HfZrO4 (space group P-4m2)
functional: DFT-PBE
E_f: -3.5 eV atom⁻¹

ZrMo2Cr (space group P2/m)
functional: DFT-PBE
E_f: 0.2 eV atom⁻¹

Mg4N (space group Pm-3m)
functional: DFT-PBEsol
E_f: -0.2 eV atom⁻¹

W2VS4Se2 (space group Cm)
functional: DFT-PBE
remark: doubtful: it includes the strain energy of another functional's geometry
E_f: -0.8 eV atom⁻¹